Calculated properties

When a sheet of MoS2 (molybdenum(IV) sulfide) is calculated with DFT-HSE06, the calculated VBM–CBM gap is 2.15 eV.
We ran AM05+U on K1 La1 O6 Ta2 in P4/mmm and found that its calculated VBM–CBM gap is 0.00 eV.
When alpha-Ga2O3 in R-3c is calculated with DFT-PBE, the calculated VBM–CBM gap is 2.34 eV. As measured, it has a band gap of 5.1 eV (α, corundum).
When As7 Ga5 In2 in Cm (ordered, space group Cm, 38% unlike pairs) is calculated with DFT-PBE, the calculated VBM–CBM gap is 0.00 eV.
When Nb2 P3 Ta1 in Fdd2 (+0.75% isotropic strain within the (001) plane) is calculated with DFT-PBEsol, the calculated VBM–CBM gap is 0.00 eV.
We ran DFT-PBEsol on cubic perovskite CsHgF3 in Pm-3m and found that its calculated VBM–CBM gap is 0.41 eV.
We ran DFT-PBEsol on S1 Se1 Zn2 in P-4m2 (+1.5% isotropic strain within the (100) plane) and found that its calculated VBM–CBM gap is 1.37 eV.
We ran DFT-HSE06 on cubic strontium zirconium oxide in Pm-3m and found that its calculated VBM–CBM gap is 4.70 eV.
When As1 Ga3 P2 in P3m1 is calculated with optB86b-vdW, the calculated VBM–CBM gap is 1.15 eV.
When N4 Nb2 Ta1 Zr1 in P-6m2 (-3% [0001] uniaxial strain) is calculated with DFT-PBEsol, the calculated VBM–CBM gap is 0.00 eV.
When RbPb2I5 in I4/mcm (at 2 GPa) is calculated with PBE0@PBE, the calculated VBM–CBM gap is 3.21 eV.
When N5 Sc3 Y2 in R-3m is calculated with WC, the calculated VBM–CBM gap is 0.00 eV.
We ran DFT (LDA) on Cd1 Hg1 S1 Se1 in P3m1 (+1% isotropic strain within the (0001) plane) and found that its calculated VBM–CBM gap is 0.00 eV.
We ran DFT-PBE on Mn6ZnGaN2 in Fm-3m and found that its calculated VBM–CBM gap is 0.00 eV.
We ran DFT-PBEsol on hcp hafnium (+0.75% isotropic strain within the (10-10) plane) and found that its calculated VBM–CBM gap is 0.00 eV. In experiments on unstrained Hf (hcp, P63/mmc), the band gap is 0 eV (a metal, no gap).
When Cu7 In4 Ni1 in P-3m1 is calculated with SCAN, the calculated VBM–CBM gap is 0.00 eV.